First-principles data

Crystal; System; Theory; Remark; ¹¹⁵In NQCC (C_Q) [MHz]
amorphous In-Zn oxide (In:Zn = 2:1); In atom (bonded to 6 O at 2.10 to 2.26 Å), defect-free, quenched sample 5; HSE06 on r2SCAN geometries; "such values missed their lab check, which had only other elements; a learned potential made the glass"; -184